Crystal, Space group, System, Theory, Remark, Result
tetragonal SrTiO3, -, "strontium-site sodium adjacent to titanium-site scandium, charge -1, spin 1/2, about C1 symmetry, nucleus: Sc with 6 O at 2.03 to 2.09 Å, part of the defect, 4.32 Å from the atom with the most spin", r2SCAN on HSE06 geometries, transition-metal guests' couplings missed their lab check; this charge is never the stable one; some of the distortion may be the host's own, isotropic ⁴⁵Sc hyperfine coupling a 1.54 MHz; axial ⁴⁵Sc hyperfine coupling b (A∥ = a + 2b) 1.28 MHz
"amorphous mixed oxide of indium, gallium and zinc in the atomic proportions 1:4:1", -, "O atom (bonded to 2 In and 1 Ga at 1.81 to 2.22 Å), defect-free, melt-quenched sample 3", HSE06 on r2SCAN geometries, such values missed their lab check; a learned potential made the glass, quadrupole coupling C_Q of ¹⁷O 4.59 MHz
glassy La2O3, -, "reaction La-O + NH3 → La-NH2 + H-O of one molecule with one La-O bond, activated complex, typical 2.46 Å La–O bond, attacked La bonded to 7 O, the O that leaves bonded to 4 La at 104°, 106° and 135° to the bond", r2SCAN+rVV10, a learned potential made the glass; other bonds change too; the attacked bond doesn't fully break, imaginary wavenumber with the rest of the glass held still 955 cm-1; distance from the attacked La to the leaving O 2.50 Å; distance from the attacked La to the molecule's N 2.95 Å; distance from the molecule's N to the transferred H 1.30 Å; distance from the leaving O to the transferred H 1.26 Å
F-terminated α-cristobalite SiO2(101) (4.9 F/nm²), -, "C atom (bonded to 3 H and Al; one of 2 alike) of intact adsorbed AlMe2(OiPr), adsorbed at a surface density of 0.61 × 10¹⁴ per cm²", HSE06 ΔSCF on r2SCAN+rVV10 geometries, "its lab check passed, but had no case like this", "core-level C 1s binding energy (from the vacuum level of the adsorbate-free surface, calibrated to one measured line) 289.63 eV"
gas-phase protolysis Sc(MeCp)3 + HI → Sc(MeCp)2I + MeCpH, -, MeCpH: 1-methylcyclopentadiene, ωB97M-V//ωB97X-D3(BJ), this method missed its lab check on activation energies, "activation enthalpy at 298 K (from separated reactants, singlet path) 10.2 kJ/mol"
diffusion of titanium along the Σ5 (210)[001] symmetrical tilt grain boundary in body-centered cubic tungsten, -, -, RPBE, the same calculation in r2SCAN missed its lab check, segregation energy from its most stable site in bulk W (negative if bound) -0.06 eV
bare Co(0001), -, "C atom (in C5MoO5; bonded to O and Mo; one of 3 alike) of the adsorbed product of the step Mo(CO)6 → Mo(CO)5* + CO*, coverage 1.19 per nm²", r2SCAN+rVV10, the product may have lower forms, bond length C-O 1.14 Å; bond length C-Mo 2.04 Å; height above the adsorbate-free surface's top heavy atom 3.1 Å
corundum (Al2O3), -, "aluminum-site gallium adjacent to a hydrogen interstitial, charge 0, spin 1/2, about C3 symmetry, nucleus: Al with 6 O at 1.85 to 1.98 Å, 3.67 Å from the atom with the most spin, mean of 3 alike, the higher in isotropic coupling's size of 2 such", DD-PBE0 on HSE06 geometries, this charge is never the stable one, quadrupole coupling eQVzz/h of ²⁷Al 2.24 MHz; net spin on the atom (in its Voronoi cell) 0.002 electrons
interface-adjacent O vacancy for o-HfO2(100) on a-SiO2, -, "3.0 Å into orthorhombic HfO2 from interface 1, site bonded to 4 Hf", hybrid DFT (HSE06), one site in one model; a metastable level; this method missed its lab check, vertical level above valence band of orthorhombic HfO2 (charge 0 to -1) 6.21 eV; relaxation energy after the vertical transition (charge 0 to -1) 0.75 eV; vertical level above valence band of orthorhombic HfO2 (charge -1 to 0) 4.48 eV; relaxation energy after the vertical transition (charge -1 to 0) 0.97 eV; mass-weighted displacement ΔQ between the charge states (0/-1) 3.8 amu^½ Å
amorphous Ga-Zn oxide (Ga:Zn = 1:2), -, "Zn atom (with a share of the trapped electrons; neighbours O at 1.96, 2.03 and 2.06 Å; nearest metal Zn at 2.40 Å; 1.92 Å from the defect) at an O vacancy holding one H (charge -1; as H on metal; the missing O was bonded to 1 Ga and 3 Zn; nearest metals Zn at 1.8 Å, Zn at 1.9 Å, Zn at 1.9 Å, Ga at 2.3 Å and Zn at 3.2 Å)", DFT (r2SCAN), "such values missed their lab check; a learned potential made the glass; metals trap two of the electrons, and in HSE06 such forms are almost never as stable as charge +1", quadrupole coupling C_Q of ⁶⁷Zn -18.0 MHz; field-gradient asymmetry η 0.76
outward diffusion of B at the Mo(111) surface, -, "1.9 B atoms/nm², from its most stable site 2.15 to 4.3 Å deep to that up to 2.15 Å deep", BEEF-vdW + harmonic transition-state theory on rescaled rev-vdW-DF2 geometries and vibrations, not checked against measurements, log10 of the rate constant in s⁻¹ (200 °C) -2.6; log10 of the rate constant in s⁻¹ (300 °C) 0.2; log10 of the rate constant in s⁻¹ (400 °C) 2.1
DB_As (back bonds to 2 Ga + 1 Al) near the Al2O3/GaAs interface on the As-terminated (001) face of GaAs, -, "1.0 Å into the GaAs from interface 2, the lower As-terminated (001) face of GaAs against Al2O3, total charge -1, reaction: As-H + H in a bond of the channel → bare As + H2", HISS, one path at one site in one model; a route with other bond changes is lower; the bonds that change differ from those named; not checked against measurements, forward barrier 1.26 eV; reverse barrier 1.27 eV
4H-SiC, "P6_3mc, #186", "silicon-site arsenic adjacent to silicon-site phosphorus, most favourable atomic arrangement for each defect charge", DD-r2SCAN, the pair may not be bound; not checked against measurements, "lowest principal value of the elastic dipole (positive if it expands the crystal) (charge +2, Fermi level at the valence band top) -6.2 eV; middle principal value of the elastic dipole (positive if it expands the crystal) (charge +2, Fermi level at the valence band top) 1.9 eV; highest principal value of the elastic dipole (positive if it expands the crystal) (charge +2, Fermi level at the valence band top) 2.2 eV"
Si2N2O on Si(001), -, "Si dangling bond (backed by three Si, a centre of the Pb family) with N in place of the Si near the interface, 0.9 Å into the Si from interface 1", hybrid DFT (HSE06), one site in one model; the defect moves or rebonds away from this site, "net spin moment (charge state +2) 0.00 μB; length of the N atom's shortest bond, to Si (charge state +2) 1.604 Å; intrinsic atomic orbital (IAO) charge of the N atom (charge state +2) -1.05 e"
Ta(110) (clean surface), -, "Cl atom (in ClSi; bonded to Si) of reacted SiHCl3 (split into ClSi (on Ta), H (on Ta) and 2 × Cl (on Ta)), adsorbed at a surface density of 0.81 × 10¹⁴ per cm²", RPBE ΔSCF on r2SCAN+rVV10 geometries, "its lab check passed, but had no case like this; other products may be lower", "core-level Cl 2p3/2 binding energy (from the Fermi level, calibrated to one measured line) 198.82 eV"
the reaction SiH3CH3* → CH3* + SiH3* on Si-terminated tetragonal MoSi2(112) precovered with 1.8 C6H6 per nm², -, 1.65 nm² cell, r2SCAN+rVV10//rev-vdW-DF2, the same calculation in rev-vdW-DF2 missed its lab check on clean surfaces' barriers, activation barrier from the adsorbed reactant 1.66 eV; energy of the transition state relative to the gas-phase reactant 1.25 eV
borosilicate glass with an atomic ratio B:Si = 4:15 (modeled as Si30B8O72), -, "one NH3 molecule, at one cell's bottleneck, in a ring of 7 Si and 7 O atoms, centred 1.27 Å from the nearest atom of the undisturbed glass, closest contact H to O 1.86 Å", transition-state theory on r2SCAN+rVV10, not checked against measurements; the glass is a bond-switching model; may hold only below about 10^-2 Pa; a lower path may be missing; uncertain by an order of magnitude or more; a real film may be far more permeable, "log10 of the permeability in mol/(m s Pa) (that cell's, dilute gas, 25 °C) -28.6"
Pca2_1 ZrO2 (011) slab in vacuum (6 cation layers), -, "c as the polar axis, unpassivated", one-shot HSE06 on r2SCAN+rVV10 orbitals and geometries, this method missed its lab check; it may have no barrier to the lower form; only metastable; the k-mesh can miss a band edge, "ionisation energy (from the bulk band edge, polarization's positive face) 6.70 eV; ionisation energy (from the bulk band edge, polarization's negative face) 7.76 eV"
"indium zinc oxide (amorphous, 5 In per 1 Zn)", -, "O atom (bonded to 4 In; 2.92 Å from the defect) at an O vacancy holding one H (charge +1; as H on metal; the missing O was bonded to 3 In; nearest metals In at 2.1 Å, In at 2.3 Å, In at 2.4 Å, Zn at 3.1 Å and In at 3.8 Å)", DFT (r2SCAN), "not checked against measurements; a learned potential made the glass; without the cell's charged background, about 0.2 eV higher per unit of positive charge; with the core hole its sign may differ", initial-state O 1s binding-energy shift (relative to its element's mean in the defect-free film) 0.18 eV; initial-state O 1s binding-energy shift (relative to the same atom without the defect) 0.02 eV
surface step Al(CH3)* + H* → Al* + CH4* on a RuAl(110) surface terminated by both Al and Ru, -, -, optB88-vdW//rev-vdW-DF2, the same calculation in rev-vdW-DF2 missed its lab check, activation barrier from the separately adsorbed reactants 1.75 eV
protolytic elimination of HCl from Ti(OH)2Cl2 + H2O to form Ti(OH)3Cl in the gas phase, -, -, transition-state theory with Eckart tunneling on PBE0-D3(BJ)//ωB97X-D3(BJ), the same calculation in ωB97M-V missed its lab check on rates, "log10 of the rate constant in cm³ molecule⁻¹ s⁻¹ (100 °C, high-pressure limit) -17.0; log10 of the rate constant in cm³ molecule⁻¹ s⁻¹ (200 °C, high-pressure limit) -16.2; log10 of the rate constant in cm³ molecule⁻¹ s⁻¹ (300 °C, high-pressure limit) -15.7; log10 of the rate constant in cm³ molecule⁻¹ s⁻¹ (400 °C, high-pressure limit) -15.3"
O vacancy with added 2 H near the interface of SiO2 on the polar faces of 4H-SiC, -, "3.1 Å into the amorphous SiO2 from interface 1, the Si face (0001) of 4H-SiC against SiO2", DFT (r2SCAN), one site in one model; its depth differs with its charge; not checked against measurements, binding energy (positive if bound) relative to 2 separate atoms of interstitial H 4.1 Å into the amorphous SiO2 (Fermi level at mid-gap of 4H-SiC) 3.94 eV; binding energy (positive if bound) relative to 2 separate atoms of interstitial H 4.1 Å into the amorphous SiO2 (Fermi level at the CBM of 4H-SiC) 3.69 eV
RuCl2(CO)3* → RuCl2(CO)2* + CO* on Ru(0001) precovered with 15.7 Zn atoms/nm², -, slab area 1.02 × 10⁻¹⁴ cm² per cell, rev-vdW-DF2, -, Ru-C distance in the transition state (breaking bond) 3.01 Å; magnitude of the transition state's imaginary frequency (rigid slab) 74 cm-1; net Bader charge on the adsorbate in the transition state -1.27 e; zero-point correction to the forward barrier -0.06 eV
slab of Ge(111) whose top-layer atoms are each capped with one H, -, "etch step (*Ge)GeCl3 + HCl(g) → *GeH + GeCl4(g) (HCl breaking the last Ge-Ge back bond), simulation box with 1.25 nm² in-plane area", HSE06-D3(BJ)//r2SCAN+rVV10, "its k-points omit Γ, so the gap may be too wide", "lowest unoccupied level of the slab (after the step, with any gaseous product gone, relative to vacuum) -3.05 eV"